First-principles data

According to r2SCAN meta-GGA, Mg3HgTe4 in P-43m has a G of 13 GPa and a modulus of elasticity in tension of 36 GPa.

According to r2SCAN meta-GGA, tetragonal Cu₅LiB₁₂O₂₄ in I4̄ has a G of 101 GPa and a modulus of elasticity in tension of 255 GPa.

According to r2SCAN+rVV10, hexagonal ordered Hg₀.₂₅Cd₀.₇₅ in P6₃/mmc has a G of 15 GPa and a modulus of elasticity in tension of 41 GPa.

According to r2SCAN meta-GGA, tetragonal Zn₂AuBaGe in I4mm has a G of 31 GPa and a modulus of elasticity in tension of 79 GPa.

At the r2SCAN+rVV10 level, monoclinic CdMg₂Se₃ in C2/m shows a G of 42 GPa and a modulus of elasticity in tension of 105 GPa.

At the DFT (PBEsol) level, tetragonal TiTbSi in P4/nmm shows a G of 41 GPa and a modulus of elasticity in tension of 107 GPa.

According to r2SCAN meta-GGA, FeIr8 in I4/mmm has a G of 205 GPa and a modulus of elasticity in tension of 512 GPa.

According to r2SCAN meta-GGA, SrPd3Bi2 in C2/m has a G of 18 GPa and a modulus of elasticity in tension of 51 GPa.

According to r2SCAN+rVV10, ZrZn15Sn16Sb16P16 in P1 has a G of 31 GPa and a modulus of elasticity in tension of 80 GPa.

At the r2SCAN meta-GGA level, orthorhombic ordered Mg₀.₅Zn₀.₅S in Pna2₁ shows a G of 26 GPa and a modulus of elasticity in tension of 70 GPa.

At the r2SCAN+U+rVV10 level, tetragonal MoCdTeO₆ in P4̄2₁m shows a G of 26 GPa and a modulus of elasticity in tension of 70 GPa.

According to r2SCAN meta-GGA, monoclinic V₆O₁₃ in C2/m has a G of 74 GPa and a modulus of elasticity in tension of 197 GPa.

According to r2SCAN meta-GGA, rhombohedral Ba₃SeO₆ in R3̄ has a G of 25 GPa and a modulus of elasticity in tension of 71 GPa.

According to r2SCAN meta-GGA, K3AsSe4 in Pnma has a G of 9 GPa and a modulus of elasticity in tension of 22 GPa.

According to r2SCAN meta-GGA, tetragonal NiNb₄Si in P4/mcc has a G of 111 GPa and a modulus of elasticity in tension of 280 GPa.

According to r2SCAN meta-GGA, tetragonal Zn₃CuNi₄ in I4/mmm has a G of 58 GPa and a modulus of elasticity in tension of 156 GPa.

According to r2SCAN meta-GGA, tetragonal WSc₂O₆ in P4₂/mnm has a G of 94 GPa and a modulus of elasticity in tension of 244 GPa.

According to r2SCAN meta-GGA, arsenopyrite-type FeAsSe has a G of 108 GPa and a modulus of elasticity in tension of 255 GPa.

At the r2SCAN+U level, orthorhombic Ti₇Li₄O₁₆ in Pnnm shows a G of 58 GPa and a modulus of elasticity in tension of 144 GPa.

At the r2SCAN meta-GGA level, orthorhombic Sr2Ge in Pnma shows a G of 18 GPa and a modulus of elasticity in tension of 45 GPa.

According to r2SCAN+rVV10, Tl5Ag4Te4 in C2/m has a G of 10 GPa and a modulus of elasticity in tension of 26 GPa.

At the r2SCAN meta-GGA level, tetragonal Sc₃Si₂ in P4/mbm shows a G of 68 GPa and a modulus of elasticity in tension of 165 GPa.

At the r2SCAN+rVV10 level, Y4InN3 in P63/mmc shows a G of 82 GPa and a modulus of elasticity in tension of 200 GPa.

At the r2SCAN meta-GGA level, orthorhombic In₁₁Ni₆La₅ in Cmmm shows a G of 41 GPa and a modulus of elasticity in tension of 105 GPa.

According to r2SCAN meta-GGA, tetragonal ordered CdSe₀.₈S₀.₂ in I4̄ has a G of 16 GPa and a modulus of elasticity in tension of 43 GPa.

At the r2SCAN+rVV10 level, monoclinic Tl₂CsBS₃ in P2₁/m shows a G of 8 GPa and a modulus of elasticity in tension of 22 GPa.

At the r2SCAN meta-GGA level, trigonal Zn₂Pd₂Ca₃P₄ in P3̄m1 shows a G of 42 GPa and a modulus of elasticity in tension of 107 GPa.

At the DFT (PBEsol) level, orthorhombic IrMg₆ in Cmcm shows a G of 27 GPa and a modulus of elasticity in tension of 71 GPa.

According to r2SCAN meta-GGA, orthorhombic GaIrEr in Pnma has a G of 38 GPa and a modulus of elasticity in tension of 103 GPa.

At the r2SCAN meta-GGA level, monoclinic NiMg₂Ge₂ in C2/m shows a G of 35 GPa and a modulus of elasticity in tension of 93 GPa.

At the r2SCAN+rVV10 level, Eu2Zn2As3 in C2/m shows a G of 39 GPa and a modulus of elasticity in tension of 96 GPa.

According to r2SCAN meta-GGA, GdNiGa5 in P4/mmm has a G of 49 GPa and a modulus of elasticity in tension of 124 GPa.